Computed values

According to harmonic transition-state theory on optB88-vdW//rev-vdW-DF2, the reaction TaCl4* → TaCl3* + Cl* on Si-terminated TaSi2(10-12) (remark: the same calculation in rev-vdW-DF2 missed its lab check on barriers) has a log10 of the forward rate constant in s⁻¹ at 200 °C of 12.5, a log10 of the forward rate constant in s⁻¹ at 300 °C of 12.5 and a log10 of the forward rate constant in s⁻¹ at 400 °C of 12.5.
At the r2SCAN on HSE06 geometries level, Na at the In position (NaIn) in bixbyite indium oxide [Ia-3, no. 206] (charge -1, spin 1/2, on the In site with 6 O at a mean 2.18 Å, about C1 symmetry, nucleus: In with 6 O at 2.12 to 2.22 Å, 2.16 Å from the atom with the most spin) (remark: this charge is never the stable one; the isotropic part lacks core polarization) shows an indium-115 isotropic HFC constant of -109 MHz and an axial hyperfine parameter b for indium-115 (with A∥ = a + 2b) of -2.30 MHz.
According to CCSD(T) with measured sublimation enthalpies, the reaction 3 MoO2Br2(g) + 4 CO(g) → Mo(s) + 2 MoOBr3(g) + 4 CO2(g) has an enthalpy change of the reaction at 298 K of -2.24 eV.
At the HSE06 level, an O vacancy (charge +1; the missing O was bonded to 1 Ga and 2 Zn; nearest metals Ga at 1.8 Å, Zn at 2.0 Å, Zn at 2.4 Å, Zn at 3.5 Å and Zn at 3.7 Å) in In-Ga-Zn oxide (amorphous, 1:1:2 metal atomic ratio) (remark: not checked against measurements; a learned potential made the glass) shows a relative energy referenced to the average of the two adjacent charge states (if positive, not stable at any Fermi level) of 0.69 eV.
At the rev-vdW-DF2 level, CH3CHCH2N(CH3)CH3* → CH3CHCHN(CH3)CH3* + H* on Ni/Si-terminated NiSi(111) (remark: not checked against measurements) shows a reaction energy E_rxn, non-interacting separate adsorbates of -0.13 eV.
According to ωB97M-V/C-PCM//B3LYP-D4, acidic B–O hydrolysis by H3O⁺(aq) in borosilicate glass modeled as the B(OH)2–OSi(OH)3 cluster (no further explicit waters, etchant at 1 mol/L, associative path) (remark: this method missed its lab check; in ωB97M-V/SMD it lies below a neighboring minimum, so is no barrier from that side; with so few waters the separated reactants lie too high, so the etchant seems too reactive) has a G(TS2) − G(separated reactants) for the B–O bond-breaking step at 25 °C of 34.4 kJ mol⁻¹.
At the PBE0-D3(BJ)/SMD//B3LYP-D4 level, the rupture of the Si–N linkage of Si(NH2)3–NHSi(NH2)3 (a molecular model of silicon nitride) by HF and H3O⁺ acting together in water (3 further explicit waters, etchant at 1 mol/L, its parts already together, associative path) (remark: this method missed its lab check) shows a Gibbs energy of the seventh transition state relative to the separated reactants (H transfer, 25 °C) of -122.7 kJ/mol, a free energy of the seventh intermediate, an adduct, with respect to the isolated reactants at 25 °C of -131.8 kJ mol⁻¹, a Gibbs energy of the eighth transition state relative to the separated reactants (Si-N breaks, 25 °C) of -113.5 kJ/mol and a G(product complex) − G(separated reactants) at 25 °C of -169.2 kJ mol⁻¹.
At the transition-state theory on r2SCAN+rVV10 level, the reaction [C4H10O3P]* + Mo(PhEt)2 → [C4H10O3P]Mo(PhEt)* + PhEt (Mo(PhEt)2 = bis(ethylbenzene)molybdenum) at a full inhibitor layer of butylphosphonic acid (bound by BuPO3H2 → PC4H10O3* + ½ H2; 5.4 per nm²), less one molecule per cell, on bare W(110) (1.48 nm² cell, gas at 10 Pa) (remark: not checked against measurements; from a constrained structure, not a true saddle; the reference layer relaxed to a lower form; with estimated vibrations) shows a log10 of the frequency factor for reaction of the adsorbed molecule in s⁻¹ at 250 °C of 11.6 and a log k (base 10, k in s⁻¹) for the surface reaction from the adsorbed state at 250 °C of -18.0.
According to r2SCAN+rVV10, a shorted capacitor of polar (Pca21) Hf0.5Zr0.5O2 (001) between C-ended TiC(111) electrodes (8 cation planes thick, ordered alloy, rock-salt TiC strained to fit the film, single domain, polarization counted from cubic fluorite) (remark: not checked against measurements; an electrode reconstructed; an interface reacted) has a through-thickness electric field in the film (positive along P, negative against it) of 1.2 MV/cm.
At the TASK level, V_O–S complex near the a-Al2O3/a-InGaZnO4 interface (0.7 Å into the amorphous InGaZnO4 from interface 2) (remark: one site in one model; a metastable level in HSE06; the glass itself may hold the carrier; a nearby site is lower; a lower state of another sort isn't counted; includes a wider rearrangement of the stack; the same calculation in HSE06 missed its lab check) shows an ε(+2/+1) − E_VBM, a-InGaZnO4 of 0.79 eV.
According to r²SCAN, Ni migration by the vacancy mechanism in Ta4N3 [I4/mmm] (an ordered alloy, on Ta's site, paired with a vacancy of Ta) (remark: not checked against measurements; activation energies built on it missed their lab check) has a barrier to migration parallel to the (001) plane of 4.43 eV, an E_m (3D), upper bound of 4.48 eV and a highest saddle-point energy for solute jumps, relative to the most stable solute–vacancy pair of 1.17 eV.
At the r2SCAN+rVV10 level, the defect pyrochlore phase of SrCeO3 (stress-free, space group Cm) (remark: not checked against measurements; the defect-pyrochlore cell is probably only metastable; the defect-pyrochlore cell is partly reconstructed; the defect-pyrochlore cell's phonons weren't tested) shows a shortest crystallographic axis length of 9.309 Å, a second-largest lattice parameter of 11.801 Å, a longest lattice parameter of 11.801 Å, a volume per formula unit of 80.80 Å^3 and a maximum atomic displacement from ideal positions of 3.19 Å.
At the DD-PBE0 level, Cl on O's site in amorphous InGaZnO4 of low density (5.53 g/cm³) (Fermi level at the conduction band minimum, against ½Cl2 and ½O2) (remark: a learned potential made the glass; not checked against measurements; some of its traps are shallow in r2SCAN, and may ionise in a larger cell) shows a standard deviation of the formation energy over sites, charge state -1 of 0.64 eV.
According to RPBE//rev-vdW-DF2, H atom transfer from adsorbed AlH(CH3)I to the Al-terminated Al3Ta(110) surface, leaving Al(CH3)I* (remark: this method puts whole depositions too far uphill) has a reaction energy E_rxn, non-interacting separate adsorbates of 0.61 eV.
According to harmonic transition-state theory on RPBE//rev-vdW-DF2, the reaction CH3NH* → CH3N* + H* on Al-terminated RuAl(100) has a log10 of the forward rate constant in s⁻¹ at 200 °C of 0.3, a log10 of the forward rate constant in s⁻¹ at 300 °C of 2.7, a log10 of the forward rate constant in s⁻¹ at 400 °C of 4.4 and a log10(k_rev/s⁻¹) at 300 °C, per site at unit coverages of 7.8.
At the r2SCAN on HSE06 geometries level, F at the C position next to N at the C position (FC–NC) in 4H-silicon carbide (4H polytype, charge -1, spin 1/2, on the hexagonal site of C and the quasi-cubic site of C, about C1 symmetry, nucleus: F with 2 Si at 1.63 to 2.01 Å, part of the defect, 2.01 Å from the atom with the most spin) (remark: in a test radical the isotropic part was over 25% off the all-electron value) shows a ¹⁹F isotropic hyperfine interaction A_iso of 40.0 MHz and a ¹⁹F dipolar hyperfine coupling T (A∥ = A_iso + 2T) of 36.6 MHz.
According to PBE0-D3(BJ)//ωB97X-D3(BJ), the gas-phase dissociation Si2Me6 → SiMe2(SiMe3) + CH3 (remark: not checked against measurements) has a BDE(0 K) of 3.60 eV.
According to RPBE, tungsten disilicide (WSi2) [I4/mmm, no. 139] (C11b structure, in shear on (010) along [100], other stresses relaxed) (remark: the same calculation in r2SCAN missed its lab check; in r2SCAN an instability sets in before the peak) has an ideal shear strength τ_max (first peak of true stress vs. strain) of 33.7 GPa.
At the rev-vdW-DF2 level, the band of the bend of OH bonded to three Al (the higher in wavenumber of 2 such; 7 modes per cell) on chlorinated α-Al2O3(0001), with 5.1 terminal Cl and 5.1 bridging OH per nm² (1.4 nm² cell) (remark: such values missed their lab check in r2SCAN+rVV10) shows an intensity-weighted band centre (harmonic) of 1063 1/cm.
At the a collision-limit estimate on ωB97M-V//PBE0-D3(BJ) level, the gas-phase reaction Mo(MeCp)(CO)2(NO) → Mo(CO)2(NO) + MeCp (remark: not checked against measurements; unsure, as CCSD(T) disagrees) shows an upper limit of log10 k∞ (k∞ in s⁻¹) at 200 °C of -33.6, an upper limit of log10 k∞ (k∞ in s⁻¹) at 300 °C of -24.1 and an upper limit of log10 k∞ (k∞ in s⁻¹) at 400 °C of -17.3.
At the ωB97X-D3(BJ) level, gaseous ClOF⁻ (doublet, anion of: fluorooxochlorine) shows a harm. freq. (mode 1/4, ascending) of 152 1/cm, a harm. freq. (mode 2/4, ascending) of 154 1/cm, a harm. freq. (mode 3/4, ascending) of 277 1/cm and a harm. freq. (mode 4/4, ascending) of 764 1/cm.
At the HSE06 level, a vacancy of N in beta-Si3N4 [P63/m] (charge -2, spin 1/2, on the N site with 3 Si at a mean 1.74 Å, about Cs symmetry, nucleus: N with 3 Si at 1.73 to 1.74 Å, 3.4 Å from the atom with the most spin, mean of 2 alike) shows a net p-electron spin within the atom's projector augmented-wave sphere of 0.006 electrons.
At the RPBE//r2SCAN+rVV10 level, the reaction GeH4(g) + Cl* → GeH3* + HCl(g) (exchange with a surface group; the two bonds swap partners) at a surface Si atom on chlorine-terminated Si(111) surface (1.15 nm² cell) (remark: not checked against measurements) shows an E(TS) − E(adsorbed reactants) of 3.92 eV, an energy of the transition state with respect to the infinitely separated reactants of 3.99 eV, a reverse barrier from the adsorbed products of 3.28 eV and a largest energy rise from any state to any later state along the reaction coordinate, including product desorption of 3.99 eV.
At the B2GP-PLYP-D3(BJ)//ωB97X-D3(BJ) level, the gas-phase dissociative ionization e⁻ + GaMe3 → GaMe2 + CH3⁺ + 2 e⁻ (remark: not checked against measurements) shows a 0 K thermochemical limit for the reaction of 12.95 eV.
According to r2SCAN ΔSCF on r2SCAN+rVV10 geometries, an N atom (bonded to 2 C and Si, and to Al of the surface; one of 2 alike) of intact adsorbed SiMe2(NMe2)2 on bare NiAl(110) (coverage 1.08 per nm²) (remark: not checked against measurements) has an initial-state part of the N 1s shift (relative to N bonded to 2 C and Si in gaseous SiMe2(NMe2)2, after adding the adsorbate-free surface's work function) of 3.22 eV.
According to r2SCAN+rVV10, the reaction 1/2 F2(g) → F(surface) on initially bare Si0.5Ge0.5(100), with buckled dimers (p(2×2)), after adsorbing 8.2 F per nm² (1.23 nm² cell) (remark: this method missed its lab check on metals; a rebuilt layer, which a real surface needn't reach; one random arrangement of the alloy) has a mean differential reaction energy over the range from zero to this coverage of -4.54 eV and a mean reaction energy between 6.5 nm⁻² and this coverage of -4.68 eV.
According to optB88-vdW//rev-vdW-DF2, the elementary step cyclo[C(CH2)CHCHCHCH]* → cyclo[C(CH)CHCHCHCH]* + H* on the Ir(211) surface (remark: not checked against measurements) has a reaction energy E_rxn, non-interacting separate adsorbates of 0.23 eV.
At the r2SCAN+rVV10//rev-vdW-DF2 level, cyclo[CH(Si)CHCHCHCH] adsorbed on Sc/Si-terminated ScSi(010) (axes c < a < b) (remark: the same calculation in rev-vdW-DF2 missed its lab check; some starts fell apart, so it may be short-lived) shows a formation energy taking SiH4(g), CH4(g) and H2(g) as reference states of 5.49 eV.
At the r2SCAN+rVV10 level, NO adsorbed on Ru(0001), with a quarter layer of O in hcp hollows (2×2) (coverage 0.99 per nm², intact) shows a surface deformation energy of 0.51 eV, a ΔE_def of the adsorbate of 0.00 eV, a ΔE_int of the deformed adsorbate and slab of -3.23 eV, a nonlocal dispersion contribution to the adsorption energy of -0.17 eV, a ΔZPE_ads of 0.09 eV and a highest adsorbate harmonic frequency of 1847 1/cm.
According to ωB97X-D3(BJ), the gas-phase oxidative addition WCp2 + H2 → WH2Cp2 (remark: spin-contaminated) has a ΔS‡ (298 K, 1 bar, singlet path, vs. separated reactants) of -111.7 J/(mol K) and a ΔZPE‡ (singlet, relative to separated reactants) of 4.2 kJ mol⁻¹.
According to r2SCAN+rVV10, an initially uncovered monoclinic-phase ZrO2 (-111) facet following adsorption of 3.0 HF per square nanometre (1.33 nm² cell) (remark: a rebuilt layer, which a real surface needn't reach; from a provisional projection) has a baseline mean ICOHP per surviving O–Zr back bond, prior to modification, surface O that goes on to bond 1 added H of -6.47 eV and a mean ICOHP of remaining oxygen–zirconium back bonds after the modification at surface O attached to 1 added H of -4.00 eV.
At the a collision-limit estimate on PBE0-D3(BJ) level, the gas-phase reaction Fe(cod)(CO)3 → Fe(CO)3 + cod (cod: 1,5-cyclooctadiene) (remark: not checked against measurements) shows an upper limit of log10 k∞ (k∞ in s⁻¹) at 200 °C of 1.0, an upper limit of log10 k∞ (k∞ in s⁻¹) at 300 °C of 4.6 and an upper limit of log10 k∞ (k∞ in s⁻¹) at 400 °C of 7.1.